Simulation summary

The point defect As<sub>Si</sub> (site 3 of 3) in orthorhombic barium silicide (1 in every 16 substituted) was studied in DFT-PBE, where its energy of substitution equals -0.20 eV.

The point defect In<sub>Zn</sub> (site 1 of 5) in ordered ZnSe<sub>0.4</sub>Te<sub>0.6</sub> (Cm, No. 8) (1 in every 15 substituted) was studied in DFT-PBEsol (remark: doubtful: it includes the strain energy of another functional's geometry), where its energy of substitution equals 1.24 eV.

Within optB86b-vdW, the point defect Se<sub>P</sub> in Al<sub>2</sub>NP (C222, No. 21) (+0.8% biaxial strain in the (110) plane (indexed on the ordered cell), 1 in 8) (remark: doubtful: it includes the strain energy of another functional's geometry) is found to have an energy of substitution of -0.45 eV.

The point defect O<sub>N</sub> (site 2 of 3) in ordered Sc<sub>0.75</sub>Al<sub>0.25</sub>N (Pmmm, No. 47) (in-plane biaxial strain of +0.75%, (100) orientation (pseudocubic {110}), 1-in-16 substitution) was studied in DFT (LDA) (remark: doubtful: it includes the strain energy of another functional's geometry), where its energy of substitution equals -3.08 eV.

Within DFT (r2SCAN), the point defect In<sub>Al</sub> in CoCuAl (F-43m, No. 216) (1 in every 8 substituted) (remark: doubtful: the cells may differ in a second way, such as a distortion that only some of them made, so their differences needn't come from the stated change) is found to have an energy of substitution of -0.66 eV.

Within DFT (r2SCAN), the point defect O<sub>N</sub> (site 4 of 4) in HfZr<sub>2</sub>N<sub>3</sub> (P-3m1, No. 164) (1 in every 18 substituted) (remark: doubtful: it includes the strain energy of another functional's geometry) is found to have an energy of substitution of -1.86 eV.

Within TPSS, the point defect Cd<sub>In</sub> in Ni<sub>3</sub>InBi (P-6m2, No. 187) (1 in every 6 substituted) (remark: doubtful: it includes the strain energy of another functional's geometry) is found to have an energy of substitution of 0.64 eV.

Within r²SCAN+rVV10, the point defect Cr_V in WVS3Se (No. 156) (1-in-4 replacement) (remark: doubtful: it includes the strain energy of another functional's geometry) is found to have an energy of substitution of 1.18 eV.

Within DFT-PBE, In substituting for Mo in NbMoN2 (P-3m1) (1 in 8) (remark: doubtful: it includes the strain energy of another functional's geometry) is found to have an energy of substitution of 2.13 eV.

The point defect Pb<sub>Ga</sub> (site 2 of 3) in ordered Ga<sub>0.5</sub>Al<sub>0.5</sub>As (P3m1, No. 156) (1 in every 9 substituted) was studied in DFT-PBEsol, where its energy of substitution equals 1.52 eV.

The point defect Cd<sub>In</sub> (site 1 of 2) in 3R-indium(II) selenide (1 in every 14 substituted) was studied in PET-OMat-S+D3(BJ) (machine-learned potential), where its energy of substitution equals 0.43 eV.

Within DFT-PBE, the point defect Sn<sub>Si</sub> in palladium monosilicide (P2<sub>1</sub>3, No. 198) (1 in every 16 substituted) is found to have an energy of substitution of 0.30 eV.

The point defect Si<sub>Ga</sub> in Sc<sub>2</sub>InGaO<sub>6</sub> (R3, No. 146) (1 in every 4 substituted) was studied in DFT (r2SCAN), where its energy of substitution equals 0.31 eV.

Within DFT-PBEsol, As substituting for Ge (site 3 of 3) in Pd4GeSi (P-6) (1 in 6) (remark: doubtful: it includes the strain energy of another functional's geometry) is found to have an energy of substitution of 0.42 eV.

The point defect Mn<sub>Ti</sub> in TiTaNbC<sub>3</sub> (P3m1, No. 156) (1 in every 4 substituted) was studied in MACE-MPA-0 (machine-learned potential), where its energy of substitution equals 3.08 eV.

Ga substituting for Al in RuCuAl2 (P4/mmm) (1 in 16) was studied in DFT (r2SCAN) (remark: doubtful: it includes the strain energy of another functional's geometry), where its energy of substitution equals 0.69 eV.

Within vdW-DF, the point defect Sn<sub>Lu</sub> in LaY<sub>2</sub>LuO<sub>6</sub> (P3m1, No. 156) (1 in every 4 substituted) (remark: doubtful: it includes the strain energy of another functional's geometry) is found to have an energy of substitution of 6.45 eV.

Within revPBE, the point defect In<sub>Ge</sub> in germanium-I (1 in every 32 substituted) (remark: doubtful: it includes the strain energy of another functional's geometry) is found to have an energy of substitution of 0.67 eV.

Zn substituting for Mn in MnPS3 (C2/m) (1 in 6) was studied in rev-vdW-DF2, where its energy of substitution equals -0.15 eV.

The point defect P<sub>O</sub> in titanium(IV) oxide-II (1 in every 16 substituted) was studied in WC (remark: doubtful: it includes the strain energy of another functional's geometry), where its energy of substitution equals 6.36 eV.

Within DFT-PBE, the point defect Al<sub>Si</sub> in dizirconium silicide (I4/mcm, No. 140) (1 in every 8 substituted) (remark: doubtful: it includes the strain energy of another functional's geometry) is found to have an energy of substitution of 1.34 eV.

Within DFT-PBEsol, the point defect P<sub>Si</sub> (site 4 of 4) in ordered Ge<sub>0.125</sub>Si<sub>0.875</sub> (P-4m2, No. 115) (-3% biaxial strain in the (001) plane, 1/28 doping) is found to have an energy of substitution of 0.05 eV.

The point defect Ga<sub>Sn</sub> (next to 4 S and 2 Se) in ordered SnS<sub>1.5</sub>Se<sub>0.5</sub> (Ima2, No. 46) (1 in every 8 substituted) was studied in RPBE (remark: doubtful: it includes the strain energy of another functional's geometry), where its energy of substitution equals 0.59 eV.

Within PET-OMAD-S (machine-learned potential), the point defect Y<sub>Mg</sub> (site 2 of 2) in Mg<sub>2</sub>Zn<sub>5</sub>O<sub>7</sub> (R3m, No. 160) (1 in every 6 substituted) is found to have an energy of substitution of -0.77 eV.

Within DFT (r2SCAN), the point defect Hf<sub>Zr</sub> in ZrMo<sub>2</sub> (I4<sub>1</sub>/amd, No. 141) (-0.8% biaxial strain in the (001) plane, 1/8 doping) is found to have an energy of substitution of -0.11 eV.

Within r²SCAN+D3(BJ)-ATM, the point defect Cd<sub>Al</sub> in silver thioaluminate (P3m1, No. 156) (1 in every 9 substituted) is found to have an energy of substitution of 2.78 eV.

The point defect As<sub>P</sub> in CsMn<sub>2</sub>P<sub>2</sub> (I4/mmm, No. 139) (1 in every 10 substituted) was studied in SevenNet-l3i5 (machine-learned potential), where its energy of substitution equals 0.39 eV.

The point defect I<sub>Cl</sub> in B2 caesium chloride (1 in every 16 substituted) was studied in AM05 (remark: doubtful: it includes the strain energy of another functional's geometry), where its energy of substitution equals 0.83 eV.

The point defect Au<sub>Ca</sub> in CaMgF<sub>4</sub> (I4<sub>1</sub>md, No. 109) (1 in every 4 substituted) was studied in MACE-MPA-0 (machine-learned potential), where its energy of substitution equals 9.57 eV.

Within DFT (LDA), the point defect Mg<sub>In</sub> in InLiO (Cmmm, No. 65) (-0.8% biaxial strain in the (110) plane (indexed on the ordered cell), 1 in 8) is found to have an energy of substitution of -1.17 eV.

The point defect C<sub>N</sub> (site 2 of 4) in SiGe<sub>3</sub>N<sub>4</sub>O<sub>2</sub> (P1, No. 1) (1 in every 12 substituted) was studied in DFT-PBE, where its energy of substitution equals 2.82 eV.

Se substituting for S in Pb2STe (R-3m) (1 in 7) was studied in PET-OMat-S (machine-learned potential), where its energy of substitution equals -0.07 eV.